Calculated properties

PBEsol ΔSCF on r2SCAN+rVV10 geometries gives an N atom (in C4H11N2Sb; bonded to 2 C and Sb) of the adsorbed product of the step O-Sb(NMe2)2* + H → O-Sb(NMe2)(NMeCH2)* + H2 (earlier: Sb(NMe2)3 binds at O-H and loses NMe2 as HNMe2) on α-cristobalite SiO2(101) with 4.9 single silanols per nm² (coverage 0.61 per nm²) (remark: its lab check passed, but had no case like this; the product may have lower forms; less sure, as electrons probably drifted into a level that the hole pulls down) a binding energy E_b of the nitrogen 1s level with respect to the vacuum level of the surface without adsorbates (calibrated to one measured line) of 404.90 eV.
DD-PBE0 on HSE06 geometries predicts that a F–N defect pair (F_O–N_O) in Hf1 O2 (space group No. 29) (defect charge -1, S = 1/2, O positions (3 × Hf, d_avg = 2.10 Å) and (4 × Hf, d_avg = 2.18 Å), ~C1 point symmetry) (remark: this charge is never the stable one; the electron may be partly the host's own) has a total fluorine spin population of 0.01 electrons, a total hafnium spin population of 0.64 electrons, a total nitrogen spin population of 0.00 electrons and a total oxygen spin population of 0.35 electrons.
ωB97M-V/SMD//B3LYP-D4 gives the wet-etch reaction in which HF in water breaks the Si-Si bond of silicon modeled as a SiH(SiH3)2-SiH3 cluster (explicit solvation by 2 extra waters, 1 molar etchant, direct channel, not via an adduct) (remark: this method missed its lab check) a gas-phase electronic contribution to ΔG‡ at 25 °C of 121.4 kJ/mol, a continuum solvation contribution to the Gibbs energy of activation at 25 °C of -39.1 kJ/mol, a zero-point component ΔE_ZPE of the Gibbs activation energy at 25 °C of 1.9 kJ/mol, a thermal enthalpy contribution to the Gibbs free energy of activation at 25 °C of -1.0 kJ/mol and a −TΔS contribution to ΔG‡ at 25 °C of 51.5 kJ/mol.
LC-ωPBE-D3(BJ)/SMD//B3LYP-D4 predicts that the aqueous etch step in which water breaks the Si-O bond of the Ti-silicate cluster SiF3-OTi(OH)3 with the aid of H3PO4 (microsolvated by 3 extra waters, 1 mol/L etchant, associative route, not the most favorable path found) (remark: this method missed its lab check; the metal has fewer neighbors than in many solids, so may react far more easily than its film; the metal may hold too few waters; forms with a further bridge, which can be much lower, were left out) has a Gibbs energy of activation at 25 °C taken as the largest increase from the reactants or any preceding minimum of 57.6 kJ/mol.
RPBE//rev-vdW-DF2 predicts that the surface step H2O* + F* → HF* + OH* on the Al/Cu-terminated (101) surface of θ-CuAl2 (remark: not checked against measurements) has a reaction energy at infinite separation of the adsorbed species of 0.65 eV.
ωB97M-V//ωB97X-D3(BJ) gives gaseous Mo(C2Me2)(CO)5 (name: (2-butyne)pentacarbonylmolybdenum) a C-centred 2p character of the orbital holding the additional electron in the fragmented anion of 50 %, an O-centred 2p character of the orbital holding the additional electron in the fragmented anion of 20 %, a Mo-centred 4d character of the orbital holding the additional electron in the fragmented anion of 18 %, a proportion of the fragmented anion's extra-electron orbital not accounted for by shells occupied in the isolated atoms of 6 % and a r_rms of the excess-electron orbital (fragmented anion) of 2.3 Å.
r2SCAN ΔSCF on r2SCAN+rVV10 geometries gives a Cl atom (in AlCl2; bonded to Al; accepting an H bond from O; one of 2 alike) of the adsorbed product of the step O-H* + AlCl3 → O-AlCl2* + HCl on hydroxylated h-La2O3(0001) with 10.0 OH nm⁻² (adsorbate coverage of 0.83 per nm²) (remark: not checked against measurements; one of several forms of this termination; the surface is metastable, as it has a lower form; the product may have lower forms; a little less sure, as it converged slowly) a ΔBE(Cl 2p3/2) vs. Cl bonded to Al in AlCl3(g) of -3.41 eV and a final-state contribution to the Cl 2p3/2 core-level shift relative to Cl bonded to Al in gas-phase AlCl3 of -1.08 eV.
RPBE ΔSCF on r2SCAN+rVV10 geometries gives a surface Ti atom (bonded to H and 9 Ti; level with the adsorbate-free surface's top heavy atom; one of 2 alike) beside reacted MeOH (split into CH3O (on Ti) and H (on Ti)) on clean Ti(0001) surface (adsorbate coverage of 0.84 per nm²) (remark: its lab check passed, but had no case like this; other products may be lower) a Ti 2p3/2 core-level binding energy relative to E_F (calibrated against one experimental peak) of 453.69 eV and a Ti 2p3/2 CLS relative to the substrate component of -0.05 eV.
transition-state theory on r2SCAN+rVV10 with PBEsol's prefactor predicts that a single platinum atom on the (110) face of vanadium (remark: this method missed its lab check on barriers; the slab's magnetism may be an artefact) has a per-path rate constant for hopping in the lowest-barrier direction at 25 °C of 8800 s⁻¹, a per-path rate constant for hopping in the lowest-barrier direction at 100 °C of 390000 s⁻¹, a per-path rate constant for hopping in the lowest-barrier direction at 250 °C of 2.9e+07 s⁻¹ and a per-path rate constant for hopping in the lowest-barrier direction at 400 °C of 3.2e+08 s⁻¹.
r²SCAN predicts that an O atom (bonded to 3 In and 1 Zn; 2.76 Å from the defect) at interstitial H (charge -1; as a hydroxyl; nearest metals In at 2.6 Å, In at 2.8 Å, In at 2.8 Å, In at 2.8 Å and In at 2.8 Å) in In-Zn-O in the amorphous phase (In:Zn at. ratio 5:1) (remark: not checked against measurements; a learned potential made the glass; it may ionize in a larger cell; metals trap two of the electrons, and in HSE06 such forms are almost never as stable as charge +1; includes a lasting rearrangement of the glass; without the cell's charged background, about 0.2 eV higher per unit of positive charge; with the core hole its sign may differ) has an O 1s XPS binding energy shift (initial-state approximation) referenced to the mean of all O sites in the defect-free film of -0.48 eV and an initial-state O 1s core-level shift (CLS) from the same atom's binding energy in the pristine structure of -0.80 eV.
LDA on PBEsol geometries gives random substitution of aluminum by ruthenium in Al (space group No. 225) (concentration of 12.0 per 100 host sites) a density of states at the Fermi level of 0.37 states/(eV atom).
r²SCAN predicts that an O atom (bonded to 2 In and 1 Zn; 4.00 Å from the defect) at interstitial H (charge +1; as a hydroxyl; nearest metals Ga at 2.4 Å, Ga at 2.6 Å, In at 2.8 Å, In at 3.1 Å and Zn at 3.3 Å) in reduced-density amorphous InGaZnO4 (ρ = 5.24 g cm⁻³) (remark: not checked against measurements; a learned potential made the glass; includes a lasting rearrangement of the glass; without the cell's charged background, about 0.2 eV higher per unit of positive charge; with the core hole its sign may differ) has an O 1s XPS binding energy shift (initial-state approximation) referenced to the mean of all O sites in the defect-free film of -0.49 eV and an initial-state O 1s core-level shift (CLS) from the same atom's binding energy in the pristine structure of -0.02 eV.
r²SCAN predicts that an In atom (bonded to 5 O at 2.05 to 2.26 Å) in amorphous In-Ga-Zn oxide (In:Ga:Zn = 10:1:1) (defect-free, quenched sample 7) (remark: such values missed their lab check, which had only other elements; a learned potential made the glass) has a QCC C_Q for In-115 of 285 MHz and an EFG tensor asymmetry of 0.55.
PBEsol ΔSCF on HSE06 geometries predicts that a Si atom (bonded to 4 O at 1.60 to 1.74 Å; 2.9 Å from the defect's centre; 0.3 Å into the amorphous SiO2 from the interface) at an O vacancy (charge 0; 1.3 Å into the amorphous SiO2 from the interface) in a stack of amorphous SiO2 on β-Ga2O3(-201) (remark: atoms' shifts narrowly missed their lab check; one small model of the interface; the frozen core made Si's shifts 12% too large in test molecules) has a Si 2p core-electron binding energy shift (ΔCEBE), zeroed at the interior average of the amorphous SiO2 film without the defect of 0.27 eV, a ΔE_init(Si 2p) relative to the mean binding energy inside defect-free a-SiO2 of 0.73 eV and a final-state shift ΔE_FS(Si 2p) vs. the mean line inside a-SiO2 without the defect of -0.46 eV.
PBEsol on r2SCAN+rVV10 geometries predicts that the anatase polymorph of TiO2 with 1 La and 1 P incorporated substitutionally at Ti sites for every 16 formula units (stress-free P1 structure, lowest-energy arrangement identified, parent anatase axes, a ≤ b) (remark: this method missed its lab check) has an ε_∞ along a of 6.39, an ε_∞ along b of 5.88 and a high-frequency relative permittivity parallel to the c axis of 5.57.
PBEsol + non-self-consistent spin-orbit coupling on rescaled r2SCAN geometries gives a free-standing [2-1-10] nanowire (d = 0.96 nm) of Pd2 Si1 (space group No. 189) (33 atoms per unit cell, composition Pd22Si11, T = 300 K, transport along the wire axis) (remark: not checked against measurements; partly reconstructed from the ideal cut) a G_ball of 2.80 G₀, a G_ballistic/A of 0.304 ×10¹⁵ S/m², a Sharvin conductance per unit area relative to the bulk value of 0.871 and a fraction of bulk conductivity at the same constant scattering time of 0.274.
r²SCAN gives an Y–vacancy defect pair (Y_Zr–v_O) in Hf1 O4 Zr1 (space group No. 7) (at an O site coordinated by 1 Hf and 2 Zr (mean distance 2.11 Å), magnetic moment 1 μB in charge state -2 and 0 μB in charge state -3) (remark: one charge is never the lowest (negative U); the pair isn't bound at some charges; this method missed its lab check) an E(3−/2−) - E_VBM of 4.43 eV and an E_CBM - E(3−/2−) of 0.04 eV.
rev-vdW-DF2 gives AlH(CH3) on Al/Rh-terminated RhAl(110) with 11.9 preadsorbed F atoms/nm² (simulation cell of 1.01 nm² in the surface plane) (remark: the surface itself rearranges; an adsorbed state may be short-lived; the layer has a lower arrangement that the search missed; may include a further rebuilding of the surface) a nearest-neighbour Al_ads–Rh_surf distance of 2.94 Å, a shortest bond from adsorbate Al to surface Al of 3.06 Å, a nearest-neighbour H_ads–Rh_surf distance of 1.65 Å, an intra-adsorbate Al–C bond length of 1.93 Å, an intra-adsorbate C–H bond length of 1.10 Å and an intra-adsorbate Al–H bond length of 1.89 Å.
r2SCAN on rescaled RPBE geometries gives migration of the P interstitial in Co (space group No. 194) (FM) (remark: not checked against measurements; this functional tends to overestimate metals' moments) a classical energy barrier to three-dimensional migration (no ZPE) of 0.84 eV and an energy barrier to diffusion in 3D with zero-point vibrational energy from RPBE of 0.82 eV.
rev-vdW-DF2 predicts that the reaction Pt(CH3)2(CO)2* → Pt(CH3)2(CO)* + CO* on Si-terminated PtSi(011) (axes b < a < c) precovered with 3.8 N(CH3)2 per nm² (simulation cell of 1.58 nm² in the surface plane) has a TS Pt···C distance (bond cleavage) of 3.02 Å, an abs(ν_imag) at the TS, rigid slab of 71 1/cm, a Bader charge on the adsorbate in the transition state (net) of -1.01 e and a zero-point energy correction to the forward activation energy of -0.06 eV.
G0W0@ωB97X-D3(BJ)//ωB97X-D3(BJ) predicts that gaseous StBu (name: tert-butanethiyl radical) (remark: not checked against measurements) has a negative of the energy of occupied level 13 relative to vacuum, counted from the highest, degenerate levels grouped of 22.1 eV, a negative of the energy of occupied level 14 relative to vacuum, counted from the highest, degenerate levels grouped of 22.6 eV, a negative of the energy of occupied level 15 relative to vacuum, counted from the highest, degenerate levels grouped of 22.7 eV and a negative of the energy of occupied level 16 relative to vacuum, counted from the highest, degenerate levels grouped of 26.2 eV.
PBEsol gives BaZrO3 perovskite with 1 Ba on Zr sites and 1 oxygen vacancy per 8 f.u. (lowest-energy configuration found, zero stress, space group P1, pseudocubic axes with a ≤ b ≤ c) (remark: the same calculation in PBEsol on the r2SCAN+rVV10 structure missed its lab check) an ε_∞ along a of 4.82, an ε_∞ along b of 4.87 and a high-frequency relative permittivity parallel to the c axis of 4.88.
LAK on r2SCAN geometries predicts that an O atom (bonded to 3 Ga; 2.82 Å from the defect) at an O vacancy (charge +2; the missing O was bonded to 1 In and 2 Ga; nearest metals Ga at 2.2 Å, In at 2.3 Å, Ga at 2.7 Å, Ga at 2.9 Å and Ga at 3.3 Å) in In-Ga-O in the amorphous phase (In:Ga at. ratio 1:5) (remark: such values missed their lab check; a learned potential made the glass) has an electric quadrupole coupling constant C_Q of the O-17 nucleus of 5.58 MHz.
PBEsol ΔSCF on r2SCAN+rVV10 geometries predicts that an O atom (in C11H19O2; bonded to C, and to Cu of the surface; one of 2 alike) of reacted 2,2,6,6-tetramethyl-3,5-heptanedione (enol) (split into C11H19O2 (on Cu) and H (on O)) on bare Cu2O(111) surface (adsorbate coverage of 0.81 per nm²) (remark: its lab check passed, but had no case like this; another termination may be more stable; the surface is metastable, as it has a lower form; includes a rearrangement of the slab; other products may be lower; less sure, as electrons probably drifted into a level that the hole pulls down) has a binding energy E_b of the oxygen 1s level with respect to the vacuum level of the surface without adsorbates (calibrated to one measured line) of 536.92 eV and an O 1s CLS relative to the substrate component of 0.91 eV.
HSE06 predicts that a C–Ti defect pair (C_N–Ti_Al) in 2H-AlN (charge +1, spin 1/2, about C3v symmetry, nucleus: N with 1 Ti at 1.92 Å and 3 Al at 1.92 to 1.93 Å, 3.15 Å from the atom with the most spin, mean of 3 alike) has a smallest-magnitude principal value of the ¹⁴N hyperfine tensor of -0.68 MHz, a ¹⁴N HFC principal value A_ii (second largest in magnitude) of -0.81 MHz, a principal ¹⁴N hyperfine coupling constant of largest magnitude of -0.90 MHz and a core spin-polarisation contribution to the ¹⁴N Fermi contact term of 0.42 MHz.
HSE06 on r2SCAN geometries predicts that a Zn atom (bonded to 3 O; to 4 O without the defect; 2.22 Å from the defect) at an O vacancy (charge +2; the missing O was bonded to 4 Zn; nearest metals Zn at 1.9 Å, Zn at 2.2 Å, Zn at 2.5 Å, Zn at 2.5 Å and Zn at 3.3 Å) in amorphous In-Zn oxide (In:Zn = 1:5) (remark: such values missed their lab check; a learned potential made the glass) has a C_Q(⁶⁷Zn) of 55.2 MHz.
r2SCAN on r2SCAN+rVV10 geometries gives HfS2:Br (space group P-3m1) with Br substituting 1.04% of S, [Br_S] = 3.1×10²⁰ cm⁻³ (layered bulk crystal, periodic neutral dopants, pristine r2SCAN+rVV10 cell, no SOC) (remark: not checked against measurements) a calculated band gap of the pristine host of 1.388 eV.
r²SCAN gives a Ga atom (bonded to 5 O; 3.01 Å from the defect) at an O vacancy holding two H (charge 0; as two H on metals; the missing O was bonded to 3 Ga; nearest metals Ga at 1.9 Å, Ga at 2.1 Å, Ga at 2.6 Å, Ga at 3.0 Å and Ga at 3.4 Å) in Ga-Zn-O in the amorphous phase (Ga:Zn at. ratio 5:1) (remark: such values missed their lab check; a learned potential made the glass) a C_Q(⁷¹Ga) of 25.5 MHz and an EFG tensor asymmetry of 0.28.
HISS predicts that an Ag dopant on a Ga site (Ag_Ga) in cubic GaP (spin state with total moment 3 μB for defect charge +1 and 2 μB for defect charge 0) (remark: the spin is unsure) has an offset ΔQ of the potential energy curve minima for charge states +1 and 0 of 1.96 amu^½ Å and a largest shift in atomic position between the relaxed +1 and 0 charge states of 0.08 Å.
r2SCAN+rVV10 gives a Si atom (in Cl3Si; bonded to 3 Cl, and to Zr of the surface) of the adsorbed product of the step SiCl3* → SiCl2* + Cl* (earlier: Si2Cl6 dissociates at its bond to SiCl3; SiCl3 = trichlorosilyl) on bare monoclinic ZrO2(-111) (coverage 0.75 per nm²) (remark: the product may have lower forms) a shortest Si–Cl bond length of 2.06 Å, a maximum Si–Cl bond length of 2.26 Å, a Si(adsorbate)-Zr(surface) bond distance of 2.88 Å and a Δz above the uppermost heavy atom of the adsorbate-free surface of 1.6 Å.
HSE06 gives N-on-O substitutional defect near the amorphous HfO2/amorphous InGaZn4O7 heterointerface (z = 0.7 Å into a-HfO2 (z = 0 at interface 2), bonding neighbors: 3 Hf) (remark: one site in one model) a spin-only total magnetic moment of the supercell, charge state 0 of 1 μ_B, a shortest bond length of the N atom, to Hf, charge state 0 of 2.136 Å, a partial charge of the nitrogen atom from intrinsic atomic orbitals, charge state 0 of -0.70 e and a largest local magnetic moment by Hirshfeld analysis, on N, charge state 0 of 0.70 μ_B.
ωB97X-D3(BJ) predicts that Rh(Me-amd)(CO)2 + HI → RhH(Me-amd)I(CO)2 (oxidative addition, gas phase) (Me-amd: N,N'-dimethylacetamidinate) (remark: the path may end in a higher isomer of the product) has a net atomic charge of Rh in the product from Hirshfeld population analysis of 0.35 e.